First-principles data

Co2Al3Si (Fd-3m, no. 227), neutral antisite aluminum on the silicon sublattice (Al(Si)), 24-atom cell by r²SCAN => density of states within about 0.4 eV of the Fermi level 0.272 states/eV per atom
TiMoC (I41md, no. 109), vanadium at the molybdenum position, 1 in 10 by r2SCAN+D3(BJ)-ATM => density of states within about 0.4 eV of the Fermi level 0.598 states/eV per atom
Ba2AgO3 (Immm), Cl substituting for O (next to 2 Ag), 1 in 15 by HSE (remark: doubtful: the cells may differ in a second way, such as a distortion that only some of them made, so their differences needn't come from the stated change) => density of states within about 0.4 eV of the Fermi level 0.000 states/eV per atom
Pd3Bi2MnO8 (P-1, no. 2) by GGA-PBEsol => density of states within about 0.4 eV of the Fermi level 0.219 states/eV per atom, spin polarisation near the Fermi level -36.72 %, largest spin moment on one atom 2.372 μB
W9NiSi6 (C2, no. 5), neutral silicon vacancy (V(Si)) (next to 2 Si and 8 W), 32-atom cell by GGA-PBEsol => density of states within about 0.4 eV of the Fermi level 0.493 states/eV per atom
AuNiBi (F-43m, no. 216), silver at the nickel position (Ag(Ni)), 1 in 8 by HSE => density of states within about 0.4 eV of the Fermi level 0.327 states/eV per atom
CaYB2O6 (R-3), Al substituting for B, 1 in 8 by r²SCAN => density of states within about 0.4 eV of the Fermi level 0.524 states/eV per atom
Ti3Cr3CN5 (P3m1), neutral N vacancy (site 4 of 5), 48-atom cell by r²SCAN (remark: not the ground state) => density of states within about 0.4 eV of the Fermi level 0.362 states/eV per atom, spin polarisation near the Fermi level 28.38 %, net spin moment of the cell 33.08 μB, largest spin moment on one atom 2.602 μB
TiMo2Al8 (Cm, no. 8), tungsten at the molybdenum position (W(Mo)) (next to 12 Al), 1 in 10 by HSE => density of states within about 0.4 eV of the Fermi level 0.299 states/eV per atom
Ni3InN (Pm-3m), Al substituting for In, 1 in 8 by r2SCAN+SOC => density of states within about 0.4 eV of the Fermi level 0.386 states/eV per atom
Pd13Te3 (Fd-3m, no. 227), bromine at the tellurium position (Br(Te)) (site 2 of 2), 1 in 6 by DFT-LDA => density of states within about 0.4 eV of the Fermi level 0.659 states/eV per atom
Y2PdCuAl4 (Amm2, no. 38), gallium at the aluminum position (Ga(Al)) (12-fold site), 1 in 16 by HSE => density of states within about 0.4 eV of the Fermi level 0.247 states/eV per atom
ordered Hf0.125Zr0.875N (P-6m2, no. 187), carbon at the nitrogen position (C(N)) (site 2 of 4), 12.5% C by r²SCAN => density of states within about 0.4 eV of the Fermi level 0.249 states/eV per atom
Co2AgS4 (I41/amd, no. 141), selenium at the sulfur position (Se(S)), 1 in 16 by N12 => density of states within about 0.4 eV of the Fermi level 0.508 states/eV per atom
Zr4PdAg (P4/mmm), neutral Pd-on-Zr antisite (13-fold site), 24-atom cell by r2SCAN+D3(BJ) => density of states within about 0.4 eV of the Fermi level 0.748 states/eV per atom
Ba7Bi3O2 (I4/mmm), neutral Bi vacancy (12-fold site), 24-atom cell by HSE => density of states within about 0.4 eV of the Fermi level 0.628 states/eV per atom